We ran DFT (PBEsol) on MoCuCo (space group P2₁/m) and found that its mean distance from the Cu site to its 12 nearest neighbours is 2.579 Å.